Task: estimate the DFT-PBEsol result for the (101̄0) Mo₂Co₃Si surface (space group P6₃/mmc) (spin-unpolarized).
Answer: work function 4.71 eV